Computed values

compound; symmetry; case; functional; remark; surface energy σ [J m-2]
alpha-BiLi (110) surface; -; 11.8 Å thick; vdW-DF-C09; doubtful; 0.56
AuKTe2 (100) surface; P4/mbm; 16.1 Å thick; HSE06; -; 0.12
MgY2Sc; P4mm; (110) surface, 9.9 Å film; HISS; doubtful: it includes the strain energy of another functional's geometry; 0.99
AlMgNiRu (110) surface; F-43m; 4.2 Å thick; HSE06; doubtful: it includes the strain energy of another functional's geometry; 1.83
Mg5Pd4Sn (110) surface; P4/mmm; 8.8 Å thick; r2SCAN+D3(BJ)-ATM; doubtful: it includes the strain energy of another functional's geometry; 1.22
Au8Cr (110) surface; I4/mmm; 12.2 Å thick; PET-OMat-S (machine-learned potential); -; 0.80
MgRhSi2 (010) surface; Cmcm; 8.9 Å thick; HSE06; doubtful: it includes the strain energy of another functional's geometry; 1.26
BaCu2HfSe4 (100) surface; I222; 12.6 Å thick; HSE06; -; 0.35
B4Co2Ta (001) surface; Immm; 18.5 Å thick; PBEsol; -; 2.89
Se3Ti2 (010) surface; P21/m; 7.0 Å thick; PBEsol; -; 0.84
Hf2MgS4 (001) surface; C2/m; 5.5 Å thick; WC; doubtful: it includes the strain energy of another functional's geometry; 1.69
TaW3Mo8; Immm; (001) surface, 14.2 Å film; HSE06; doubtful: it includes the strain energy of another functional's geometry; 3.82